r2SCAN+rVV10 predicts that EtOH adsorbed on α-cristobalite SiO2(101) with 4.9 single silanols per nm² (coverage 0.61 per nm², intact) (remark: this method missed its lab check) has an E_ad (negative values indicate attraction to the surface) of -0.87 eV. PBE0-D3(BJ)//ωB97X-D3(BJ) gives the gas-phase ion-pair formation e⁻ + GeCl(NMe2) → GeCl⁺ + NMe2⁻ + e⁻ (remark: not checked against measurements) a thermodynamic threshold (T = 0 K) of 10.24 eV.